Simulation summary

Formula & Symmetry & Functional & Electronic density of states near the Fermi level (within about 0.2 eV) [states/eV per atom] \\
\hline
LuRu2B2 & I4/mmm & PBEsol+SOC & 0.602 \\
Ga$_2$Zn$_3$ & No. 164 & MS-B86bl & 0.315 \\